Simulation summary

Calculations on Co₄Ga₃Ge (110) (space group P4/mmm) (d_slab = 10.0 Å) with PBEsol yield an electronic density of states near the Fermi level (within about 0.2 eV) of 0.602 states/eV per atom, a spin polarisation in the vicinity of the Fermi level of -2.31 % and a largest single-site spin moment (m_max) of 0.373 μB.
Calculations on the (110) surface of TiMnIrGe (space group F-43m) (6.3 Å film) with PBEsol yield a computed band gap of 0.00 eV.
With r2SCAN+SOC, we obtain for V₂Ta₃Nb₂C₇ (space group R3m) an electronic density of states near the Fermi level (within about 0.4 eV) of 0.383 states/eV per atom.
With r²SCAN, we obtain for CdZn3S3Te (space group Cm) a formation energy per atom of -0.76 eV atom⁻¹.
With SevenNet-0 (machine-learned potential), we obtain for strontium tellurate (SrTeO₄) (space group C2/c) a lowest zone-center optical phonon frequency (negative if imaginary) of 64.51 cm⁻¹.
Calculations on Mg₂YAu₂ (100) (space group I4/mmm) (d_slab = 6.1 Å) with r2SCAN+SOC (remark: doubtful: it includes the strain energy of another functional's geometry) yield a γ_surf of 1.05 J/m^2.
Calculations on Hg substituting for Na in NaTlO₂ (space group P6₃/mmc) (substitution level 1/8) with r2SCAN+rVV10+SOC yield a substitution energy E_sub of 2.86 eV.
With HSE06, we obtain for the (112̄0) facet of cobalt aluminide (CoAl) (space group P3m1) (d_slab = 4.0 Å) an electronic density of states near the Fermi level (within about 0.2 eV) of 0.145 states/eV per atom, a spin polarisation in the vicinity of the Fermi level of 67.63 % and a largest single-site spin moment (m_max) of 2.050 μB.
With HSE12, we obtain for the (010) surface of MgCd2SSe2 (space group Imm2) (12.6 Å film) a VBM depth below vacuum of 6.84 eV.
Calculations on the (010) surface of V5Ge (space group Cmmm) (6.1 Å film) with MACE-MPA-0 (machine-learned potential) yield a γ_surf of 2.85 J/m^2.
With EV93, we obtain for Ba₃Ti₂MnO₉ (space group P3̄m1) a largest single-site spin moment (m_max) of 2.716 μB.
Calculations on a freestanding sheet of Ga₂SnI₆ (space group R3) (2L) with HISS yield a VBM depth below vacuum of 6.55 eV.
With PBEsol, we obtain for Ca substituting for Na in NaO₄I (space group C2/c) (substitution level 1/4) a substitution energy E_sub of -3.30 eV.
With r²SCAN, we obtain for Hf substituting for Y (5-fold site) in Y₄C₅ (space group Pbam) (substitution level 1/16) a lattice parameter along the a axis of 6.563 angstrom, a b-axis length of 11.81 angstrom, a cell length c of 3.665 angstrom and a volume change per atom of -1.928 %.
With BEEF-vdW, we obtain for Sn2CdHgSe4 (space group Pm) a volume per atom of 34.6 Å3/atom.
Calculations on LaIrGeN (100) (space group P4/nmm) (d_slab = 6.0 Å) with HSE06 yield a computed band gap of 0.00 eV.
Calculations on La substituting for W in hexagonal tungsten mononitride (space group P6̄m2) (12.5% La doping) with r²SCAN yield an electronic density of states near the Fermi level (within about 0.4 eV) of 0.418 states/eV per atom.
With r²SCAN, we obtain for LiBa₂CuP₂ (112̄0) (space group P6̄m2) (d_slab = 6.4 Å) a γ_surf of 0.78 J/m^2.
Calculations on a (001) film of Mg2Zr2Zn (about 10 Å thick (on the ordered crystal's own axes), with In for the outermost Mg) with vdW-DF2 yield an electronic density of states near the Fermi level (within about 0.2 eV) of 1.214 states/eV per atom.
Calculations on NiAu₄Sn₁₀ (space group R3̄m) with SOGGA yield a computed band gap of 0.00 eV.
Calculations on BiSbS₄ (space group Cm) with r2SCAN+D3(BJ) (remark: doubtful) yield a harmonic mean of the directional hole effective masses of 0.324 m₀.
With r2SCAN+D3(BJ)-ATM, we obtain for Sn substituting for In (next to 4 P) in In₂Al₅P₄Sb₃ (space group Cm) (16.7% Sn doping) a computed max. energy gap near EF of 0.423 eV and a computed electronic gap between occupied and empty levels of 0.000 eV.
With PBEsol, we obtain for the neutral Sb vacancy (site 2 of 7) in Ga₆AlSb₇ (space group Cm) (calculated in a cell of 42 atoms) a mean radial shift ⟨Δr⟩ of the defect's first neighbours (negative if inward) of -0.536 angstrom and a maximum displacement of a host atom from its unrelaxed position of 0.818 angstrom.
Calculations on Hg₂Zn₃Se₅ (100) (space group Imm2) (d_slab = 4.1 Å) with HSE06 yield a γ_surf of 0.19 J/m^2.